{"compound": "rhombohedral FeLaO3 (11-20) surface", "system": "terminated by 2 O, with O beneath", "method": "r2SCAN+U", "sphere-integrated magnetic moment of the topmost iron atoms [Bohr magnetons]": 3.78}
{"compound": "tetragonal Au2Ti (101) surface", "space_group": "I4/mmm", "system": "terminated by a half-occupied layer of Ti, with Au beneath", "method": "r2SCAN", "sphere-integrated magnetic moment of the topmost titanium atoms [Bohr magnetons]": 1.03}
{"compound": "monoclinic Pu3Si2 (10-1) surface", "space_group": "P2_1/c", "system": "Pu-terminated, with Pu and 2 Si beneath", "method": "r2SCAN", "sphere-integrated magnetic moment of the topmost plutonium atoms [Bohr magnetons]": 5.07}
{"compound": "tetragonal Pd5Ni2 (107) surface", "space_group": "I4/mmm", "system": "NiPd2-terminated, with Pd beneath", "method": "r2SCAN", "sphere-integrated magnetic moment of the topmost nickel atoms [Bohr magnetons]": 1.11, "sphere-integrated magnetic moment of the topmost palladium atoms [Bohr magnetons]": 0.30}
{"compound": "YMnSe3", "space_group": "Pnma", "system": "(001) surface, ending in Se over Y", "method": "r2SCAN", "sphere-integrated magnetic moment of the topmost manganese atoms [Bohr magnetons]": 4.35}
{"compound": "monoclinic VNb2Se4 (20-1) surface", "space_group": "C2/m", "system": "Se-terminated, with Se and Nb beneath", "method": "r2SCAN", "sphere-integrated magnetic moment of the topmost vanadium atoms [Bohr magnetons]": 2.16}
{"compound": "monoclinic MnBa3Sb2O9 (001) surface", "space_group": "C2/c", "system": "terminated by a half-occupied layer of Mn, with O beneath", "method": "r2SCAN+U", "sphere-integrated magnetic moment of the topmost manganese atoms [Bohr magnetons]": 3.81}
{"compound": "tetragonal MgCe (001) surface", "space_group": "P4/mmm", "system": "terminated by a half-occupied layer of Mg, with Ce beneath", "method": "r2SCAN", "sphere-integrated magnetic moment of the topmost cerium atoms [Bohr magnetons]": 1.34}